First-principles data

Formula, Symmetry, Case, Theory, Remark, Result
isolated neutral K–I atom pair, -, "lowest electronic state found, relative to the separated-atom limit", scalar-relativistic PBE0, not checked against measurements, pair interaction energy at an interatomic distance of 0.25 Å 10354.9 eV; pair interaction energy at an interatomic distance of 0.3 Å 6791.2 eV; pair interaction energy at an interatomic distance of 0.35 Å 4582.0 eV; pair interaction energy at an interatomic distance of 0.4 Å 3222.3 eV; pair interaction energy at an interatomic distance of 0.45 Å 2349.0 eV; pair interaction energy at an interatomic distance of 0.5 Å 1765.6 eV
NaCl-type ZnO with Cd substituting 16.7% of the cations, -, "σ = 0, single SQS configuration, Zn40Cd8O48", r2SCAN+rVV10, this method missed its lab check, ΔE vs. wurtzite (B4) 129.7 meV per formula unit
gaseous GeCl3(NSi2H6)⁻, -, "doublet, anion of: trichloro(disilylamino)germane", ωB97X-D3(BJ), -, ∠(Cl–Ge–N)_max 103 degrees
YAG (yttrium aluminum garnet), Ia-3d, Sb_Y, G₀W₀@r2SCAN + r2SCAN relaxation energies, a charge may not be stable; the host's gap may be too narrow; not converged with the cell's size; not checked against measurements, trap level Et − Ev (+/2+) 2.76 eV; trap level Et − Ev (0/+) 2.70 eV
Zn_Mo in free-standing monolayer 2H-MoSe2, -, -, dielectric-dependent range-separated hybrid r2SCAN, the defect holds the carrier little better than the perfect sheet does; such values missed their lab check, trap level Et − Ev (2-/-) 2.31 eV; trap depth Ec − Et (2-/-) 0.12 eV; absolute (-1/-2) transition level (vacuum level = 0) -3.67 eV
the reaction HCOO* → HCO* + O* on Co(0001), -, -, harmonic transition-state theory on rev-vdW-DF2, this method missed its lab check on barriers, "log10(kf/s⁻¹) at 200 °C 3.9; log10(kf/s⁻¹) at 300 °C 5.4; log10(kf/s⁻¹) at 400 °C 6.4; log10 kb (s⁻¹ per site, unit coverages) at 300 °C 6.6"
"decomposition RhF5* → RhF4* + F* over MnP-structured RhSi (011), Si termination, axes b < a < c", -, -, harmonic transition-state theory on RPBE//rev-vdW-DF2, the saddle is mainly another motion than the bond's breaking; further bonds break past the saddle, "log10(kf/s⁻¹) at 200 °C 11.6; log10(kf/s⁻¹) at 300 °C 11.7; log10(kf/s⁻¹) at 400 °C 11.8; log10 kb (s⁻¹ per site, unit coverages) at 300 °C -7.8"
a parallel bilayer of WSe2 in AbA AbA stacking, -, "at +1% biaxial strain, sites lettered from the bottom, anions in capitals", rev-vdW-DF2, not checked against measurements; sensitive to the choice of valence shells, energy measured from that of the AbA BcB registry 76.03 meV per unit cell; vdW gap d_vdW (atomic plane to atomic plane) 3.795 Å
clean (110) facet of Mo, -, "reaction C2H5O* + H2O → EtOH + OH* at a full inhibitor layer of ethanol (bound by EtOH → C2H5O* + ½ H2; 5.9 per nm²), supercell area of 1.54 nm²", r2SCAN+rVV10, the reference surface relaxed to a lower form, H–O separation at the saddle point for the bond that forms 1.32 Å; O–H separation at the saddle point for the bond that breaks 1.11 Å; O-Mo interatomic distance at the TS geometry (shorter of two bonds broken in the reaction) 2.27 Å; oxygen–molybdenum distance in the transition state for the longer of the two such bonds broken in the reaction 2.36 Å; lower bound on the imaginary frequency of the transition state 267 1/cm; zero-point energy correction to the transition-state energy relative to the separated reactants 0.00 eV
4-atom Sn cluster on the Cu(111) surface, -, "most stable structure located, not reacted with the substrate", PBEsol, "the same calculation in r2SCAN+rVV10 missed its lab check; a larger cell may hold a lower, longer shape; the program warned about an electronic state", binding energy per atom relative to free atoms (positive = bound) 4.08 eV
"Sc-Ta co-doped m-ZrO2 (P21/c), 12.5 cat% Sc and 12.5 cat% Ta", -, "σ = 0, single SQS configuration, Zr24Sc4Ta4O64", PBEsol, -, "mean static dielectric constant at fixed strain 21.1; ε_min^S (static, smallest principal value) 17.1; intermediate principal static κ at fixed strain 22.0; highest principal component of the static clamped-strain permittivity 24.2"
BaPtSb, P-6m2, -, RPBE + Boltzmann transport with electron-phonon scattering, "the same calculation in r2SCAN missed its lab check on Hall coefficients for a constant mean free path; without dispersion, so weakly bound layers or chains may lie too far apart; so anisotropic that a polycrystal's value can lie far from the mean", "normal Hall coefficient at 295 K (low field along a, negative for n-type conduction) 4.02 ×10⁻¹⁰ m³/C; low-field ordinary Hall coeff. (295 K, B ∥ c, n-type negative) 6.11 ×10⁻¹⁰ m³/C; ordinary ⟨RH⟩ (295 K, B → 0, orientation average) 4.72 ×10⁻¹⁰ m³/C; phonon-limited Hall mobility at 295 K from direction-averaged transport coefficients 8.8 cm² V⁻¹ s⁻¹"
formation of surface-bound cyclopentadienyl and SiCl from adsorbed cyclo[CH(SiCl)CHCHCHCH] on the Si termination of tetragonal MoSi2(112), -, -, rev-vdW-DF2, this method missed its lab check; the surface itself rearranges, energy barrier for the surface reaction from the adsorbed initial state 0.84 eV
"MFM capacitor at 0 V (ferroelectric: tetragonal P4mm PbTiO3 (001), both electrodes: Ir (001))", -, "17 cation planes thick, ending in TiO2, fcc Ir strained to fit the film, abrupt single-domain model", LDA on r2SCAN+rVV10 geometries, "the same calculation in r2SCAN+rVV10 missed its lab check; carriers spilled into the film in r2SCAN+rVV10, so barriers and fields reflect a pinned band edge, not the interface; includes any change in the interface's bonding", ΔφBn on switching P from pointing toward the electrode to pointing away from it 0.69 eV
parallel bilayer of WSi2N4 on MoSi2N4 in AbBcBbA CaAbAaC stacking, -, "stacking listed bottom to top, anions in uppercase, layers strained to a common in-plane lattice constant", HSE06 on r2SCAN+rVV10 geometries, not checked against measurements, calculated bandgap energy 1.94 eV
second intermediate in the aqueous cleavage of the Si-Si bond of SiF-Si across the dimer of a nine-atom cage cut from Si(100) and capped with H (a cluster model of silicon) by F⁻, -, "3 further explicit waters, etchant at 1 mol/L, associative path; at this point: with the bond broken and a new group on the center", ωB97M-V/SMD//B3LYP-D4, -, IAO net charge q(Si) of the central atom 1.16 e; IAO partial charge of the leaving silicon atom -0.42 e